DFT results

| Compound | Method | Length of the breaking C-Si bond in the transition state [angstrom] | Rigid-slab imaginary frequency at the first-order saddle point, given as a positive number [1/cm] | net adsorbate charge at the transition state from Bader analysis [e] | E_ZPE(TS) − E_ZPE(IS) [eV] |
|---|---|---|---|---|---|
| surface reaction SiFCH3* → CH3* + SiF* on the Si termination of HfSi(210) indexed with b < c < a | rev-vdW-DF2 | 3.09 | 35 | -0.71 | -0.07 |